Computed values

Formula	Symmetry	Case	Functional	Remark	Formation energy with Fermi level in mid gap [eV]	Most stable charge with Fermi level in mid gap [e]
Aurivillius-phase SrBi2Ta2O9	Cmc21	Bi-site Hf (HfBi), using elemental reference phases for the atomic chemical potentials	r2SCAN with HSE06 band edges	not checked against measurements	-6.27	1